Computed values

formula	symmetry	case	functional	calculated energy gap [eV]
AlBAs₂	P4̄m2, tetragonal	+0.75% isotropic strain within the (001) plane	LDA	0.4